Crystal	Case	Method	Remark	Result
hydroxylated m-HfO2(-111) with terminal and bridging OH coverages of 2.3 and 2.3 nm⁻²	N atom (in C8H20N2OTa; bonded to 2 C and Ta) of the adsorbed product of the step O-Ta(NtBu)(NEt2)2* + H2O → O-Ta(NtBu)(NEt2)(OH)* + HNEt2 (earlier: Ta(NtBu)(NEt2)3 binds at O-H and loses NEt2 as HNEt2), surface concentration Γ = 0.76 nm⁻²	HSE06 ΔSCF on r2SCAN+rVV10 geometries	not checked against measurements; the product may have lower forms	core-level N 1s binding-energy shift (relative to N bonded to 2 C and Ta in gaseous Ta(NtBu)(NEt2)3) 0.40 eV
clean Cu(111)	N atom (bonded to 2 C and Sn, and to Cu of the surface; one of 2 alike) of intact adsorbed Sn(NMe2)4, surface concentration Γ = 0.67 nm⁻²	RPBE ΔSCF on r2SCAN+rVV10 geometries	not checked against measurements; partly dissociated, with a bond stretched by over 18%; at best metastable, as a reacted form is lower	core-level N 1s binding-energy shift (relative to N bonded to 2 C and Sn in gaseous Sn(NMe2)4, after adding the adsorbate-free surface's work function) -1.46 eV